Computed values

[r²SCAN] glassy InGaZnO4, O atom (bonded to 1 Ga and 2 Zn; 2.68 Å from the defect) at an O vacancy holding two H (charge 0; as two H on metals; the missing O was bonded to 1 Ga and 2 Zn; nearest metals Zn at 1.5 Å, Zn at 2.7 Å, Zn at 2.8 Å, Zn at 3.5 Å and Ga at 3.5 Å) (remark: such values missed their lab check; a learned potential made the glass; the structure isn't a minimum in HSE06; includes a lasting rearrangement of the glass): electric quadrupole coupling constant C_Q of the O-17 nucleus = -4.07 MHz, asymmetry parameter of the nuclear quadrupole interaction = 0.86